DFT results

## HfO2 [P42/nmc], at 2.5 GPa
GW (G₀W₀@PBE) results
calculated bandgap: 6.30 eV
lab value: HfO2 (phase not stated): band gap = 5.6 eV (approximate, gate dielectric)